First-principles data

Compound & Space group & System & Functional & Remark & Result \\
\hline
YFeF6 & Fm-3m & (001) surface, 8.2 Å film & r2SCAN+rVV10 & - & largest local magnetic moment (spin contribution) 4.029 μ_B \\
RuIr2Cu2Al4 & I-4m2 & (100) surface, 8.1 Å film & HSE12s & doubtful: it includes the strain energy of another functional's geometry & surface energy -0.19 J/m^2 \\
CoPt$_{3}$ & No. 139 & Zn incorporated on the Co sublattice, 1 of 8 replaced & MACE-MPA-0 (machine-learned potential) & - & ΔE$_{sub}$ -0.94 eV \\
NbF4 & I4/mmm & sheet, 1 layer & LDA & - & WF 5.37 eV \\
CaLa5 & P4/mmm & (110) surface, 10.3 Å film & r2SCAN & - & surface energy 0.72 J/m^2 \\
Pb4AsI5 & P-1 & neutral Pb vacancy (next to 1 As and 5 I), 30-atom cell & r2SCAN & doubtful: the moment doesn't fit the electron count, so bands are partly filled on this k-mesh & net spin magnetisation per cell 0.500 μ_B; largest local magnetic moment (spin contribution) 0.198 μ_B \\
U$_{2}$Co$_{2}$In & No. 127 & Zn incorporated on the In sublattice, with 25% zinc & r2SCAN+rVV10 & - & density of electronic states g(E) within roughly 0.4 eV on either side of the Fermi level 1.642 states/eV per atom \\
Mn$_{4}$ZnN$_{3}$ & No. 194 & - & PBEsol & - & density of electronic states g(E) within roughly 0.4 eV on either side of the Fermi level 0.608 states/eV per atom; degree of spin polarisation around E$_{F}$ -20.54 %; largest local magnetic moment (spin contribution) 2.251 μ_B \\
La$_{2}$Ni$_{4}$AlP$_{3}$ & No. 115 & Ga incorporated on the Al sublattice, 1 of 4 replaced & optB88-vdW & doubtful: it includes the strain energy of another functional's geometry & ΔE$_{sub}$ 0.16 eV \\
ZrSe$_{2}$Br$_{2}$ & No. 12 & Nb incorporated on the Zr sublattice, 1 of 10 replaced & LDA & - & calculated energy gap between occupied and unoccupied states 0.287 eV \\
Ti$_{2}$C (dititanium carbide) & No. 164 & - & PBEsol & - & density of electronic states g(E) within roughly 0.4 eV on either side of the Fermi level 0.847 states/eV per atom \\
Y$_{2}$RhAl$_{4}$Ge$_{2}$(100) & No. 139 & 4.2-Å-thick slab & HSE06 & - & density of electronic states g(E) within roughly 0.2 eV on either side of the Fermi level 0.384 states/eV per atom \\
Li$_{2}$BF$_{5}$ & No. 141 & neutral missing F atom (4-fold site), 32 atoms/cell & LDA & - & net spin magnetisation per cell 1 μ_B; largest local magnetic moment (spin contribution) 0.031 μ_B \\
La$_{3}$Co$_{2}$Sn$_{7}$ & No. 10 & Ni incorporated on the Co sublattice, 1 of 4 replaced & PBEsol & - & density of electronic states g(E) within roughly 0.4 eV on either side of the Fermi level 0.599 states/eV per atom \\
MgHg4Se4Te & I-4m2 & - & SevenNet-0+D3(BJ) (machine-learned potential) & - & atomic volume 29.9 A^3/atom \\
Y$_{2}$TaNbSi$_{2}$ & No. 115 & - & vdW-DF3-opt2 & - & density of electronic states g(E) within roughly 0.4 eV on either side of the Fermi level 0.789 states/eV per atom \\
Ba$_{2}$UMnS$_{6}$ & No. 225 & - & PBEsol & - & atomic volume 23.8 A^3/atom \\
L12 NbRu$_{3}$ & - & - & LDA & - & density of electronic states g(E) within roughly 0.4 eV on either side of the Fermi level 1.123 states/eV per atom \\
CrCo$_{5}$(100) & No. 12 & 7.3-Å-thick slab & r2SCAN & doubtful & WF 4.43 eV \\
Sb$_{2}$AsS$_{2}$ & No. 12 & - & r2SCAN+D3(BJ) & - & density of electronic states g(E) within roughly 0.4 eV on either side of the Fermi level 0.016 states/eV per atom \\
Sc3IrO & Cmcm & neutral O vacancy, 30-atom cell & r2SCAN & - & density of electronic states g(E) within roughly 0.4 eV on either side of the Fermi level 0.737 states/eV per atom \\
A15 Cr$_{3}$Ge & - & As incorporated on the Ge sublattice, 1 of 8 replaced & LDA & - & density of electronic states g(E) within roughly 0.4 eV on either side of the Fermi level 0.748 states/eV per atom \\
K$_{8}$Na$_{3}$Tl$_{13}$ & No. 166 & neutral Na-on-Tl antisite defect (next to 4 K, 2 Na and 6 Tl), 24 atoms/cell & r2SCAN+SOC & - & density of electronic states g(E) within roughly 0.4 eV on either side of the Fermi level 0.342 states/eV per atom \\
Cu$_{2}$HgSiS$_{3}$Te & No. 8 & Ge incorporated on the Si sublattice, 1 of 4 replaced & r2SCAN & - & lattice parameter a 8.036 Å; unit-cell edge length b 7.981 Å; cell length c 6.592 Å; average nearest-neighbor distance at the 3-coordinate dopant site 2.267 Å; lattice volume change on a per-atom basis 0.765 % \\